{"formula": "Ga1 Ni1 Y1(101)", "sg": "Pnma", "case": "spin-restricted", "xc": "DFT-r2SCAN", "surface energy [J/m²]": 1.15}
{"formula": "Ca1 O12 S3 Ti1", "sg": "R3c", "case": "neutral vacant O site, O-rich regime", "xc": "DFT-r2SCAN", "formation energy [eV]": 2.30}